Compound, Space group, Method, ε_1 at 633 nm, ε_2 at 633 nm
Ba4NiZn3, Pmm2, DFT (r2SCAN), -6.7, 11